Ga1 In1 O4 Zn1 (P2/m, no. 10), interstitial O, Ga and Zn ordered in rows, charge -1, spin 1/2, about Cs symmetry, nucleus: Ga with 5 O at 1.90 to 1.94 Å, 1.92 Å from the atom with the most spin / PBEsol on HSE06 geometries (remark: this charge is never the stable one; the state is in doubt) / quadrupole coupling eQVzz/h of ⁶⁹Ga: 16.4 MHz / net spin on the atom (in its Voronoi cell): 0.000 electrons
gaseous YH, name: yttrium monohydride / CCSD(T)//ωB97X-D3(BJ) (remark: not checked against measurements; spin-contaminated) / vertical electron affinity: 0.28 eV
gas-phase dipolar dissociation e⁻ + BCl3(PH3) → BCl3⁻ + PH3⁺ + e⁻ / PBE0-D3(BJ)//ωB97X-D3(BJ) (remark: not checked against measurements) / thermochemical threshold energy at 0 K: 9.47 eV
O vacancy in a TaN(001)/amorphous Al2O3/TaN(001) stack, 1.9 Å from the outermost atomic plane of the electrode at interface 1, coordinated by 2 Al and 1 Ta, 8.0×10¹³ cm⁻² / GGA-PBEsol (remark: one site in one model; includes a wider rearrangement of the stack; another form of the defect shifts it differently; only its sign was checked against measurements) / shift of the electron barrier (positive if the effective work function rises): 0.32 eV
reaction Mo(acac)3(g) + 3/2 Si2H6(g) → Mo(s) + 3 SiH3OC(CH3)(CHC(CH3)(O))(g), acac: acetylacetonate / ωB97M-V with measured sublimation enthalpies (remark: this method missed its lab check) / reaction enthalpy at 298 K: -0.96 eV
α-quartz SiO2(0001) with 9.7 geminal silanols per nm², then modified (OH replaced by F: 6.3 per nm²), recoil ejection of SiF2 from the surface, center-of-mass impulse on SiF2 along the outward normal, with its Si atom 1.28 Å below the highest atom and 2 Si-O bonds to the substrate, cell area 1.44 nm², T = 0 K / RPBE on r2SCAN geometries (remark: not checked against measurements) / frozen-atom removal energy (to take neutral SiF2 far away with every atom frozen): 9.24 eV
gas-phase reaction Mo(C6H6)2 → Mo(C6H6) + C6H6 / r2SCAN-D4//PBE0-D3(BJ) (remark: not checked against measurements) / reaction enthalpy at 298 K: 344.1 kJ/mol
tetragonal PbTiO3, P substituting for Ti / r2SCAN with HSE06 band edges (remark: this method missed its lab check) / highest stable charge: 1 e / lowest stable charge: -1 e
W segregant at the N-terminated Ru(0001)/TiN(111) coincidence interface, solute at its lowest-energy site, one per 1.01 nm², with TiN strained 0.3% and 0.3% to fit a 16:13 surface-cell match at 13.9° rotation / r²SCAN (remark: an idealized interface, with no sites tried inside the TiN) / shortest W-N distance from the solute: 2.18 Å / shortest W-Ru distance from the solute: 2.67 Å / shortest W-Ti distance from the solute: 2.72 Å / Bader charge of the W solute: 1.38 e / Hirshfeld magnetic moment of the W solute: 0.00 μB / Voronoi volume of the W solute: 12.0 Å³
InMe2Cl adsorbed on bare Cu(111), coverage 1.14 per nm², reacted: split into InCH3 (on Cu), CH3 (on Cu) and Cl (on Cu), 1 In-C and 1 In-Cl bonds opened / r2SCAN+rVV10 / nonlocal dispersion term of the adsorption energy: -0.59 eV
unsupported (101) nanosheet comprising 8 cationic layers of orthorhombic Pca21-Hf0.5Zr0.5O2, polar axis c, Hf and Zr in alternate planes, at -3% biaxial strain, with 1 × (OH⁻ added on the positive face and H⁺ added on the negative face) per 35 Å² cell / HSE06 on r2SCAN+rVV10 geometries (remark: not checked against measurements; sensitive to the arrangement of H; the k-mesh can miss a band edge) / electron affinity (from the bulk band edge, polarization's positive face): 1.37 eV / electron affinity (from the bulk band edge, polarization's negative face): 1.30 eV
amorphous In-Ga oxide (In:Ga = 2:1), O atom (bonded to 1 In and 2 Ga; 3.68 Å from the defect) at interstitial H (charge +1; as a hydroxyl; nearest metals Ga at 2.5 Å, Ga at 2.6 Å, Ga at 2.6 Å, In at 2.8 Å and In at 2.9 Å) / r²SCAN (remark: not checked against measurements; a learned potential made the glass; without the cell's charged background, about 0.2 eV higher per unit of positive charge; with the core hole its sign may differ) / initial-state O 1s binding-energy shift (relative to its element's mean in the defect-free film): -0.46 eV / initial-state O 1s binding-energy shift (relative to the same atom without the defect): 0.11 eV
amorphous indium gallium zinc oxide with an atomic ratio of In:Ga:Zn = 5:1:3, O atom (bonded to 4 In at 2.14 to 2.45 Å), melt-quench model no. 4, without defects / r2SCAN with semicore states (remark: such values missed their lab check; a learned potential made the glass; the sign means little, as η is near 1) / quadrupole coupling C_Q of ¹⁷O: 2.44 MHz
gas-phase reaction LaCp2(NHMe) → LaCp2 + NHMe / r2SCAN-D4//PBE0-D3(BJ) (remark: not checked against measurements) / bond dissociation enthalpy at 298 K: 338.2 kJ/mol
pseudomorphic Fe overlayer on Rh(110), 1 monolayer / r2SCAN+rVV10 (remark: the slab's magnetism may be an artefact) / work function: 4.10 eV / shortest distance from the first layer to substrate Rh: 2.48 Å / Bader charge per atom of the first layer: 0.52 e / magnitude of the top layer's Hirshfeld spin moment per atom: 3.46 μB / top layer's d-band centre relative to the Fermi level: -1.80 eV
c-BN, interstitial N, charge +1, spin 1, about D2d symmetry, nucleus: B with 4 N at 1.49 to 1.57 Å, 1.49 Å from the atom with the most spin, mean of 4 alike / HSE (remark: in a test radical the isotropic part was over 25% off the all-electron value) / principal ¹¹B hyperfine value (smallest in size): 3.95 MHz / principal ¹¹B hyperfine value (middle in size): 4.15 MHz / principal ¹¹B hyperfine value (largest in size): 17.2 MHz / core-polarization part of the isotropic ¹¹B hyperfine coupling: -1.56 MHz
clean 2×1-reconstructed Si(001) surface containing rebonded SB steps, reaction SiHCl(g) → SiHCl* (addition to dangling bonds; the Si atom bridges the two sites) at two neighbouring rebonded atoms at a step's foot (bare Si and bare Si), 4.73 nm² slab cell / r2SCAN+rVV10 (remark: this method missed its lab check on barriers; no saddle was found; the steps were kept buckled, though a level form with spins is lower in some methods) / activation barrier (from the start of the path): 0.00 eV
pristine (100) surface of TiN, tricarbonyl(trimethylenemethane)ruthenium adsorbed on a full inhibitor layer of acetic acid (bound by AcOH → C2H3O2* + ½ H2; 5.6 per nm²), less one molecule per cell,, lateral cell area: 1.78 nm² / r2SCAN+rVV10 / shortest distance from the molecule's O to the surface's Ti: 2.29 Å / height of the precursor's Ru above the undisturbed layer's top heavy atom: 0.5 Å / net Bader charge of the adsorbed molecule: -0.03 e
Zr + Rh system (two neutral atoms in free space), lowest electronic state found, positive when Rh carries the partial positive charge / scalar-relativistic r2SCAN / dipole moment (1.3 Å apart): -1.35 D / dipole moment (1.4 Å apart): -1.44 D / dipole moment (1.5 Å apart): -1.59 D / dipole moment (1.6 Å apart): -1.69 D / dipole moment (1.8 Å apart): -1.84 D / dipole moment (2 Å apart): -1.90 D
gas-phase reaction MnI3 → MnI2 + I / PBE0-D3(BJ) / bond dissociation enthalpy at 298 K: 91.1 kJ/mol / reaction entropy at 298 K and 1 bar: 102 J/(mol K)
reaction Al(CH3)3* → Al(CH3)2* + CH3* on Al-terminated θ-CuAl2(001) precovered with 2.2 dmap per nm², 1.83 nm² cell, dmap: 1-dimethylamino-2-propoxide / RPBE//rev-vdW-DF2 (remark: the surface itself rearranges; the layer rearranges into a higher form than its reference, and a lower one may exist; getting through the layer probably has a higher barrier) / activation barrier from the adsorbed reactant: 1.26 eV / energy of the transition state relative to the gas-phase reactant: 1.05 eV
aqueous equilibrium [Fe(H2O)6]³⁺ + C2H4O7P2⁴⁻ ⇌ [Fe(C2H5O7P2)(OH)(H2O)3]⁻ + 2 H2O, ligand, in any protonation state: 1-hydroxyethane-1,1-diphosphonate / r2SCAN-D4/SMD//B3LYP-D4 with no outer waters (remark: the same calculation in ωB97M-V/SMD missed its lab check; the method's mean absolute error on like measurements is 8.8 log units) / log10 of the binding constant at 25 °C: 57.5
adsorbate-free Ru(0001), Cl atom (bonded to 3 Ru of the surface) of reacted HCl (split into Cl (on Ru) and H (on Ru)), adsorption density 0.99 nm⁻² / PBEsol ΔSCF on r2SCAN+rVV10 geometries (remark: other products may be lower) / core-level Cl 2p3/2 binding energy (from the Fermi level, calibrated to one measured line): 198.98 eV
CH3C(CH)OH* → CH3C(C)OH* + H* on Rh(211) / harmonic transition-state theory on r2SCAN+rVV10//rev-vdW-DF2 (remark: the same calculation in rev-vdW-DF2 missed its lab check on barriers; the slab's lower magnetic state isn't used) / log10 of the forward rate constant in s⁻¹ (200 °C): 9.2 / log10 of the forward rate constant in s⁻¹ (300 °C): 9.9 / log10 of the forward rate constant in s⁻¹ (400 °C): 10.4 / log10 of the backward rate constant in s⁻¹ (300 °C, per site at unit coverages): 4.8